{"formula": "wurtzite AlN", "case": "vacancy-Zn pair (V_{N}–Zn_{Al}), total magnetic moment 0 μB for q = +2 and 1 μB for q = +1", "xc": "HISS", "ΔQ (+2/+1) [amu^½ Å]": 2.87, "largest atomic displacement between the +2 and +1 charge states [Å]": 0.30}
{"formula": "clean Ir(111) single-crystal surface", "case": "ordered monolayer of the phosphonic acid C12H24F3O3P (R-PO(OH)2 → RPO3H* + ½ H2, R = 12,12,12-trifluorododecyl), molecules packed at 4.49 per nm², 2 to a cell", "xc": "BEEF-vdW on rev-vdW-DF2 geometries", "remark": "this kind of calculation missed its lab check; such changes were mostly too negative", "ΔΦ [eV]": -0.17}
{"formula": "reaction MoCp(CO)2(NO)* → MoCp(CO)2* + NO* on Mo(110) precovered with 4.6 NH per nm²", "case": "slab area 1.75 × 10⁻¹⁴ cm² per cell", "xc": "harmonic transition-state theory on rev-vdW-DF2", "remark": "this method missed its lab check on clean surfaces' barriers; an adsorbed state may be short-lived; the saddle has no imaginary mode on a rigid slab; a lower path, on which other bonds change too, may exist; may be too fast, as any rise to the separated fragments isn't counted", "log10(kf/s⁻¹) at 200 °C": 4.4, "log10(kf/s⁻¹) at 300 °C": 5.8, "log10(kf/s⁻¹) at 400 °C": 6.8}
{"formula": "TiB2", "sg": "P6/mmm", "case": "interstitial Ir diffusion", "xc": "PBEsol on r²SCAN geometries", "remark": "not checked against measurements", "in-plane migration barrier, (001) plane [eV]": 1.72, "upper bound on the barrier to 3D long-range migration, Em [eV]": 2.84, "energy of the true interstitial relative to the lowest-energy configuration, in which it occupies a host site [eV]": 1.30, "direct interstitial hopping barrier (no intermediate substitutional configuration) [eV]": 0.43}